{"formula": "rhombohedral LaFeO3", "sg": "R-3c", "xc": "HSE06 with independent particles, at long wavelengths", "HSE06 independent-particle birefringence in the long-wavelength limit": 0.062, "static refractive index (HSE06, independent-particle approximation)": 2.18}